crystal  case  theory  remark  trap level Et(0/-1) referenced to EV of orthorhombic HfO₂ [eV]  trap level Et(-1/-2) referenced to EV of orthorhombic HfO₂ [eV]
an O vacancy near the interface of orthorhombic HfO2(100) on amorphous SiO2  5.7 Å into the amorphous SiO2 from interface 1, at a site bonded to 2 Si  TASK  one site in one model; a metastable level in HSE06; includes a wider rearrangement of the stack; not converged with the cell's size; the same calculation in HSE06 missed its lab check  4.52  4.76